{"formula": "CsRb₄I₅", "sg": "#166", "xc": "HSE", "theoretical band-gap energy [eV]": 4.9}
{"formula": "Bi2(O2)F6", "sg": "P21/c", "xc": "r²SCAN", "dNN(O–O) [Å]": 1.20, "first-neighbor distance r(Bi–F) [Å]": 2.15}
{"formula": "MnCmO₄", "sg": "#141", "xc": "r²SCAN+U", "first-neighbor distance r(Mn–O) [Å]": 1.69, "closest curium–oxygen separation [Å]": 2.38}
{"formula": "GdPd₂Si₂", "sg": "#139", "xc": "r²SCAN", "imaginary part of the dielectric constant due to interband transitions at 3 eV": 7.6, "imaginary part of the dielectric constant due to interband transitions at 5 eV": 7.4}
{"formula": "HoRh3B2", "sg": "P6/mmm", "xc": "r²SCAN", "density of states at the Fermi energy [per eV per atom]": 0.35}
{"formula": "Cs2BeHfSe4", "sg": "Fddd", "xc": "r²SCAN+rVV10", "ΔEf [eV/atom]": -1.4}
{"formula": "C₇H₇N₃OS", "sg": "#2", "xc": "r²SCAN+rVV10", "me* at 5° from a [m₀]": 1.4, "me* along b [m₀]": 21}
{"formula": "Ba₄SrFe₅O₁₅", "sg": "#123", "xc": "r²SCAN+U", "theoretical total gap width in the non-metallic spin channel [eV]": 1.15}
{"formula": "In₃Al", "sg": "#123", "xc": "r²SCAN", "small-sphere absorption in water over the 400–700 nm range [μm²/μm³]": 2.4, "small-sphere absorption in water over the 700–1350 nm range [μm²/μm³]": 0.67}
{"formula": "CaSc₄Rh₅", "sg": "#123", "xc": "r²SCAN", "shear modulus [GPa]": 56.0, "elastic modulus (E) [GPa]": 146, "Poisson ratio": 0.31, "density [g/cm3]": 7.12, "bulk modulus under hydrostatic loading [GPa]": 126, "AU": 0.11}
{"formula": "MnP₃O₉", "sg": "#9", "xc": "r²SCAN+U shifted to the HSE06 gap", "lowest photon energy with direct absorption coefficient α_dir ≥ 1 μm⁻¹ [eV]": 3.32, "theoretical energy difference ΔE (absorption onset minus band gap) [eV]": 0.09, "lowest photon energy with direct absorption coefficient α_dir ≥ 10 μm⁻¹ [eV]": 4.29, "optical absorption coefficient for vertical transitions at a wavelength of 589 nm [per μm]": 0.00, "ideal solar cell efficiency for a 0.5 μm thick absorber with direct absorption only [%]": 1.3}
{"formula": "NaTaCl₆", "sg": "#14", "xc": "r²SCAN+rVV10", "hydrostatic pressure coefficient of the energy gap [meV/GPa]": -44.3, "theoretical ∂Eg/∂(ln V) [eV]": 0.63, "theoretical derivative of the smallest direct gap with respect to ln V [eV]": 0.29, "bulk modulus under hydrostatic loading [GPa]": 14.2}